Q: What does G0W0 from r²SCAN give for monoclinic Sr2GeO4 in #14 (start: r²SCAN)?
A: The G0W0-corrected r2SCAN minimum direct band gap is 6.49 eV and the offset of the smallest direct gap above the band gap in G0W0 starting from r2SCAN is 0.00 eV.

Task: estimate the r2SCAN result for hexagonal PtNa in #194.
Answer: mean atomic volume 24.0 Å3/atom

Task: estimate the r²SCAN+rVV10 result for rhombohedral Pd2TlS3 in #166.
Answer: density ρ 6.68 g/cm3, energy above the lowest-energy combination of other phases 6 meV per atom and E_coh 3.86 eV per atom

Task: estimate the r2SCAN result for tetragonal Al2ZnHf in #139.
Answer: density ρ 7.40 g/cm3, energy above the lowest-energy combination of other phases 79 meV per atom, E_coh 4.10 eV per atom and DOS at the Fermi level 0.32 per eV per atom

Task: estimate the r²SCAN, at 300 K with vibrations result for TiW3 in Fm-3m.
Answer: phonon-corrected volume V at 300 K from the r2SCAN meta-GGA 15.86 Å3/atom

Q: What does r²SCAN+rVV10 give for PbS2 in I4/mcm (remark: without LO-TO splitting)?
A: The highest Γ-point phonon frequency is 499 cm⁻¹.

Task: estimate the r2SCAN result for monoclinic Ba3AsBr3 in #10.
Answer: mean atomic volume 41.8 Å3/atom

Task: estimate the r2SCAN result for tetragonal WSnO4 in #88.
Answer: me* 1.02 m_e

Task: estimate the r2SCAN result for tetragonal CrTiH4 in #123.
Answer: net magnetization 0.44 μB per atom

Q: What does r²SCAN, of the electrons alone, at long wavelengths give for Rb5LaO4 in Pmmn?
A: The RI is 1.709 and the optical anisotropy Δn is 0.030.

Task: estimate the r2SCAN result for cubic AgSbSeS in #216.
Answer: mean atomic volume 22.6 Å3/atom

Q: What does r2SCAN give for tetragonal BaCs4I6 in #139?
A: The E_f is -1.82 eV per atom.

Q: What does r2SCAN give for monoclinic Ti2HfS6 in #11?
A: The clamped-ion dielectric permittivity ε(∞) is 11.05, the minimum optical phonon frequency at q = 0 is 31 cm⁻¹, the highest phonon frequency at Γ with the non-analytical term correction is 381 cm⁻¹ and the mean polar phonon frequency is 92 cm⁻¹.

Q: What does r2SCAN give for cubic RuLaH3 in #221?
A: The net magnetization is 0.00 μB per atom.

Q: What does PBEsol give for tetragonal Ta2YH6 in #139?
A: The density ρ is 9.83 g/cm3 and the DOS at the Fermi level is 0.26 per eV per atom.

Q: What does rev-vdW-DF2 give for trigonal Se2S in #156?
A: The mean atomic volume is 22.1 Å3/atom.

Task: estimate the r2SCAN result for Ni2Po2Cl in P3m1 (remark: the magnetic order is undecided).
Answer: net magnetization 0.15 μB per atom

Q: What does r²SCAN+rVV10 give for trigonal LuLaCs2S4 in #164 (remark: without LO-TO splitting)?
A: The highest Γ-point phonon frequency is 285 cm⁻¹.

Q: What does r2SCAN give for tetragonal Ni2SrGe2 in #139?
A: The RMS Fermi velocity vF,rms is 5.41 10⁵ m/s.

Task: estimate the r²SCAN+rVV10 result for monoclinic AuAgS in #11.
Answer: net magnetization 0.00 μB per atom

Q: What does r2SCAN give for Sr3O2(O2) in Imm2?
A: The mean atomic volume is 16.6 Å3/atom.

Q: What does r²SCAN+rVV10 give for triclinic LiBr3·2H2O in #1?
A: The low-frequency dielectric constant is 6.8.

Task: estimate the r²SCAN+rVV10 result for hexagonal InAu3Sb2 in #189.
Answer: integrated solar absorptance A_sol of an optically flat surface 25 %, −ε′/ε″ (633 nm) 0.56, reflectance at 633 nm 69 %, visible light transmittance of a film 10 nm thick 18 %, polarization-dependent reflectance difference (633 nm) 6 points and avg. imaginary dielectric constant from band-to-band transitions (800–2500 nm) 69.5

Q: What does r2SCAN give for tetragonal BeMgGeSe4 in #82 (temperature: 300, carriers: holes, doping: 19)?
A: The POP share of the total hole scattering rate at 300 K (pure crystal) is 89 %, the DP constant for holes is 0.8 eV and the electronic dielectric constant supplied to AMSET is 5.9.

Task: estimate the phonons alone in r²SCAN, at 300 K result for tetragonal InSc2H2 in #139.
Answer: electron MFP at 300 K from r²SCAN 9.7 nm

Q: What does r²SCAN+rVV10 give for orthorhombic LuCl3 in #63?
A: The mean atomic volume is 22.9 Å3/atom.

Q: What does r²SCAN+rVV10 give for orthorhombic Au2AgI3 in #20?
A: The E_f is -0.05 eV per atom.

Task: estimate the PBEsol result for tetragonal Ga3Li2 in #127.
Answer: mean atomic volume 16.5 Å3/atom

Q: What does r²SCAN+rVV10 give for Rh3TlBi2 in P6/mmm?
A: The density ρ is 12.33 g/cm3, the energy above the lowest-energy combination of other phases is 68 meV per atom, the E_coh is 4.23 eV per atom and the DOS at the Fermi level is 0.38 per eV per atom.

Task: estimate the PBEsol result for YPd5P in P4/mmm.
Answer: mean atomic volume 15.8 Å3/atom

Task: estimate the r2SCAN result for Y2Mo3Si4 in P21/c.
Answer: width of the spectral range with hyperbolic behavior 0.00 eV, chroma √(a*² + b*²) 1, color coordinate L* 75, a* (+ red, − green) 0.00, yellowness (b*) 1 and smallest principal plasma frequency ħω_p 1.48 eV

Task: estimate the r²SCAN+rVV10 result for InSe in R-3m.
Answer: electron density-of-states effective mass 0.12 m_e, minimum directional electron effective mass 0.09 m_e, effective electron mass mn* in the direction of largest mass 0.15 m_e, energy of the next band above the CBM at the same k-point, relative to the CBM 1.78 eV, density of states effective mass of holes mdh 0.71 m_e and smallest principal effective mass of holes 0.11 m_e
When InSe (hexagonal) is measured, the hole mass is 0.5 m_e (in the basal plane). When InSe (phase not stated) is measured, the electron mass is 0.143 m_e.